First-principles data

RhCuAl4 (space group #123); DFT-r2SCAN; density of electronic states g(E) within roughly 0.2 eV on either side of the Fermi level 0.427 states/eV per atom
YNbMo2 (space group #10); DFT-PBEsol; density of electronic states g(E) within roughly 0.2 eV on either side of the Fermi level 1.000 states/eV per atom
Ir2Co5Ni (space group C2/m); DFT (LDA); density of electronic states g(E) within roughly 0.2 eV on either side of the Fermi level 1.405 states/eV per atom; spin polarisation of the electronic states near the Fermi level -14.73 %; largest on-site spin moment 1.594 μ_B
Ni2CuSn (space group F-43m), at 1.5 GPa; DFT (LDA); density of electronic states g(E) within roughly 0.2 eV on either side of the Fermi level 0.525 states/eV per atom; mean carrier speed at the Fermi energy 6.424 10⁵ m/s
ruthenium nitride (space group #216); DFT (LDA); density of electronic states g(E) within roughly 0.2 eV on either side of the Fermi level 0.627 states/eV per atom; mean carrier speed at the Fermi energy 4.467 10⁵ m/s
body-centered cubic barium; AM05; density of electronic states g(E) within roughly 0.2 eV on either side of the Fermi level 1.278 states/eV per atom; mean carrier speed at the Fermi energy 3.599 10⁵ m/s
dinickel germanide (space group #194); AM05 (remark: doubtful: the k-mesh, or the interpolation on it, may be too coarse); density of electronic states g(E) within roughly 0.2 eV on either side of the Fermi level 0.598 states/eV per atom
HfTiMo2C4 (space group #12), -1% [010] uniaxial strain; vdW-DF2; density of electronic states g(E) within roughly 0.2 eV on either side of the Fermi level 0.320 states/eV per atom
Ba2RuNbO6 (space group P4/mmm); rSCAN; density of electronic states g(E) within roughly 0.2 eV on either side of the Fermi level 0.198 states/eV per atom; spin polarisation of the electronic states near the Fermi level -71.16 %; largest on-site spin moment 0.875 μ_B
Ta2WS6 (space group #8), (001)-plane biaxial strain: +2%, cell clamped out of plane; DFT (LDA); density of electronic states g(E) within roughly 0.2 eV on either side of the Fermi level 0.552 states/eV per atom
Zr2Ni (space group #140), at 4 GPa; AM05; density of electronic states g(E) within roughly 0.2 eV on either side of the Fermi level 0.985 states/eV per atom
titanium monosilicide (space group #65), [010]–[001] shear strain: +3.38%; DFT-PBE; density of electronic states g(E) within roughly 0.2 eV on either side of the Fermi level 0.543 states/eV per atom; mean carrier speed at the Fermi energy 4.404 10⁵ m/s
SrFe2ZrO6 (space group #123), at 12 GPa; AM05; density of electronic states g(E) within roughly 0.2 eV on either side of the Fermi level 0.491 states/eV per atom; spin polarisation of the electronic states near the Fermi level -50.49 %; largest on-site spin moment 1.621 μ_B
beta-gold monoselenide (space group #12), starting from C2/m structure 1; r²SCAN+rVV10; density of electronic states g(E) within roughly 0.2 eV on either side of the Fermi level 0.161 states/eV per atom
Sn2GeGa5 (space group #156); TPSS; density of electronic states g(E) within roughly 0.2 eV on either side of the Fermi level 0.431 states/eV per atom
HfPtSi2 (space group #31), -3.6% biaxial strain parallel to (001); r²SCAN+rVV10; density of electronic states g(E) within roughly 0.2 eV on either side of the Fermi level 0.309 states/eV per atom
CuInO3 (space group #160); DFT-PBEsol; density of electronic states g(E) within roughly 0.2 eV on either side of the Fermi level 0.375 states/eV per atom
NbWC (space group #156); DFT-PBEsol; density of electronic states g(E) within roughly 0.2 eV on either side of the Fermi level 0.357 states/eV per atom; mean carrier speed at the Fermi energy 6.349 10⁵ m/s
NbRuO4 (space group #65); DFT-PBEsol; density of electronic states g(E) within roughly 0.2 eV on either side of the Fermi level 0.690 states/eV per atom
TiWCN (space group #156), -2% [0001] uniaxial strain; DFT-PBE; density of electronic states g(E) within roughly 0.2 eV on either side of the Fermi level 0.372 states/eV per atom; mean carrier speed at the Fermi energy 2.363 10⁵ m/s; spin polarisation of the electronic states near the Fermi level -3.97 %; largest on-site spin moment 0.380 μ_B
LaIr3Si2 (space group #191), at 7.5 GPa; DFT-r2SCAN; density of electronic states g(E) within roughly 0.2 eV on either side of the Fermi level 0.230 states/eV per atom
SbTaBi2I2 (space group #187); PBE+D3(BJ); density of electronic states g(E) within roughly 0.2 eV on either side of the Fermi level 0.692 states/eV per atom
CuIn2GeO6 (space group #187); PBEsol+D3(BJ) (remark: doubtful); density of electronic states g(E) within roughly 0.2 eV on either side of the Fermi level 0.114 states/eV per atom; spin polarisation of the electronic states near the Fermi level 21.64 %
SnTiTe4 (space group P-3m1); r²SCAN+rVV10; density of electronic states g(E) within roughly 0.2 eV on either side of the Fermi level 0.376 states/eV per atom